Calculated properties

Formula; Space group; System; Method; Remark; Result
h-boron nitride; No. 194; N vacancy defect (VN), at the measured lattice, charge 0, spin 1/2, about Cs symmetry, nucleus: N with 3 B at 1.44 to 1.48 Å, 2.81 Å from the atom with the most spin, mean of 2 alike; PBEsol on HSE06 geometries; -; "isotropic ¹⁴N hfcc -2.04 MHz; dipolar hyperfine coupling T of ¹⁴N (A∥ = A_iso + 2T) 0.30 MHz; C_Q(¹⁴N) 0.74 MHz; spin-up minus spin-down electron count in the atom's Voronoi cell 0.006 electrons"
Ru(0001) at a terrace loading of 6.0 Cl/nm²; -; etch step *RuCl2 + *Cl → RuCl3(g) (the Ru is an adatom, and takes Cl from the terrace), simulation cell with a 1.01 nm² cross-section parallel to the surface; r²SCAN+rVV10; "not checked against measurements; the open-shell product is less sure"; effective barrier including desorption, defined as the largest rise from any state to a later state 4.41 eV
rutile TiO2 with 1 Hf for Ti in 8 formula units; -; (101) film clamped to the lattice of IrO2, space group P-1, the ideal rutile cell's axes; DFT (PBEsol); "the same calculation in PBEsol on the r2SCAN+rVV10 structure missed its lab check; for one orientation of the dopants"; "high-frequency dielectric constant along a 7.03; optical dielectric constant along the b axis 6.75; clamped-ion dielectric constant in the c direction 8.08"
bare (1̄11) surface of monoclinic HfO₂; -; "C atom (bonded to 3 H and Si; one of 3 alike) of intact adsorbed SiMe3Cl, adsorption density 0.76 nm⁻²"; r²SCAN on r²SCAN+rVV10 geometries; at best metastable, as a reacted form is lower; "Q_Bader of C (ground state) -0.76 e; Bader atomic charge q(C) in the core-hole final state, hole charge counted -1.40 e; increase in the adsorbate's Bader electron population with the core hole (an overestimate of the charge transfer) 0.08; range (max − min) of C 1s shifts over like atoms in the initial-state approximation 0.34 eV"